BF₃ on the (110) surface of molybdenum by rev-vdW-DF2 (remark: this method missed its lab check on binding energies) => harmonic free energy of adsorption at 10 Pa (200 °C) 0.54 eV, harmonic free energy of adsorption at 10 Pa (300 °C) 0.78 eV, harmonic free energy of adsorption at 10 Pa (400 °C) 1.02 eV